DFT results

| Crystal | Symmetry | Functional | Remark | Hole mass (harmonic mean over directions) [m_e] |
|---|---|---|---|---|
| Co2SbAsS2 | P2_1, #4 | optB88-vdW+U | doubtful | 0.351 |
| RbK2ScBr6 | R3, #146 | rev-vdW-DF2 | doubtful | 7.808 |